First-principles data

According to DFT (r2SCAN), F3La3SSe2 (space group R32) has a minimum optical phonon frequency ω_min at the Γ point (imaginary modes negative) of 94.70 cm^-1, an orientationally averaged electronic relative permittivity εr,∞ of 5.609 and a static refractive index n(0) averaged over directions of 2.368. According to DFT (r2SCAN), B2CoMn3 (space group Fmm2) has an electronic DOS in a window of about ±0.4 eV centered on the Fermi energy of 0.620 states/eV per atom, a spin polarisation in the vicinity of the Fermi level of 1.44 %, a maximum phonon frequency at Γ (simulation cell) of 586.0 cm^-1 and a max. atomic spin moment ms of 2.691 Bohr magnetons. According to r2SCAN+D3(BJ), AgHg2GaS4 (space group I-42m) has a cell volume per atom of 23.3 Å³/atom. According to DFT-PBEsol, La2Pd2PBiO2 (space group P4mm) (at 10 GPa) has a computed bandgap of 0.00 eV. At the r2SCAN+D3(BJ)-ATM level, H6RuSr2 (space group Fm-3m) (+3% biaxial strain in the (001) plane, other dimensions held) shows a static k value of 10.6. At the DFT (r2SCAN) level, Al2Mo3Nb3 (space group R32) (on the lattice of W3Mo3Al2) shows an electronic DOS in a window of about ±0.2 eV centered on the Fermi energy of 0.848 states/eV per atom. According to DFT (LDA), Al2CoCu (space group P4/mmm) has a ΔEf of -0.44 eV per atom. According to hybrid DFT (HSE06), AlCuZn2 (space group Pmm2) has a minimum optical phonon frequency ω_min at the Γ point (imaginary modes negative) of 94.35 cm^-1. According to DFT-PBEsol, CuInMg2 (space group Cmmm) has an electronic DOS in a window of about ±0.2 eV centered on the Fermi energy of 0.289 states/eV per atom, a mean carrier speed at the Fermi energy of 10.13 10⁵ m/s, a ħω_p (directional average) of 7.962 eV and a direction-averaged ρλ of 9.367 10⁻¹⁶ Ω m². At the PET-OMAD-S (machine-learned potential) level, I4InK2Na (space group P2/m) shows a G_VRH of 6.09 GPa, a VRH Young's modulus of 16.11 GPa, a Poisson's ratio (Voigt–Reuss–Hill average) of 0.323, a longitudinal wave velocity of the polycrystalline aggregate of 2.483 km s⁻¹, a speed of sound (shear waves, polycrystal) of 1.270 km s⁻¹ and a Debye temperature (elastic) of 124.1 K. According to DFT (LDA), Sn4C5 (space group I4/m) has an electronic DOS in a window of about ±0.2 eV centered on the Fermi energy of 0.650 states/eV per atom. According to HISS, GaIn3SSe3 (space group Cm) (+1.5% uniaxial strain along [001]) has a computed direct band gap of 1.595 eV.